Compound; Space group; Functional; Hole mass 14° off the a-axis [m_0]; Hole mass 14° off the ab-plane normal [m_0]; Hole eff. mass (b direction) [m_0]
Li₂ScAsSe₄; P2/m, monoclinic; r2SCAN; 0.15; 0.61; 0.82